formula	symmetry	theory	mean atomic volume [Å³ per atom]
Sr<sub>9</sub>Mg<sub>4</sub>Sb<sub>9</sub>	#55	r2SCAN meta-GGA	34
Au<sub>3</sub>SbS<sub>3</sub>	#161	r2SCAN meta-GGA	23
BaNi<sub>9</sub>Al<sub>10</sub>	#156	r2SCAN meta-GGA	14
MgGeV<sub>2</sub>O<sub>8</sub>	#12	HSE06 hybrid DFT	12